Simulation summary

Cl on O's site in amorphous In-Ga-Zn oxide (In:Ga:Zn = 2:3:1) by r2SCAN (remark: a learned potential made the glass; not checked against measurements; some of its traps are shallow in r2SCAN, and may ionise in a larger cell) -> site-to-site standard deviation of the +1/-1 thermodynamic transition level 0.38 eV
nitrogen-on-oxygen substitutional defect in InGaZnO₄ (amorphous, low density, 4.75 g/cm³) by HISS (remark: a learned potential made the glass; not checked against measurements, and a related check on crystals missed) -> site-to-site standard deviation of the +1/-1 thermodynamic transition level 0.21 eV, standard deviation of ε(+1/-1) − E_VBM across sites 0.30 eV
oxygen vacancy in amorphous In–Ga–Zn–O (In:Ga:Zn = 2:1:2) by HSE06 (remark: a learned potential made the glass; not checked against measurements; the RPA puts such levels lower in energy; leaves out sites that trap nothing; some of its traps are shallow in r2SCAN, and may ionise in a larger cell) -> site-to-site standard deviation of the +2/0 thermodynamic transition level 0.40 eV, site-to-site standard deviation of the +2/0 thermodynamic transition level, allowing any energy-lowering hop in each charge state 0.39 eV, standard deviation among sites of the +2/0 charge transition level, both charge states confined to one site 0.29 eV